* Zr$_3$PbO$_8$ (space group I$\bar{4}$2m): hybrid DFT (HSE06) calculated E$_{gap}$ 3.59 eV
* AlSb$_3$ (space group P6$_3$mc): r2SCAN+rVV10 calculated E$_{gap}$ 0.91 eV
* ThAgCsTe$_3$ (space group Cmcm): hybrid DFT (HSE06) calculated E$_{gap}$ 1.91 eV
* Tl$_5$GeS$_4$ (space group C2/m): hybrid DFT (HSE06) calculated E$_{gap}$ 0.25 eV
* Re$_3$Si (space group P4$_2$/n): DFT (r2SCAN) calculated E$_{gap}$ 0.00 eV
* zinc blende CdSe: hybrid DFT (HSE06) calculated E$_{gap}$ 1.49 eV [experimental value: band gap = 1.7 eV (zincblende, 300 K)]
* Ba$_2$Na$_3$KO$_4$ (space group P2$_1$/m): r2SCAN+rVV10 calculated E$_{gap}$ 3.09 eV
* Co4Ni4IrCu3 (space group P-3m1): DFT (r2SCAN) calculated E$_{gap}$ 0.00 eV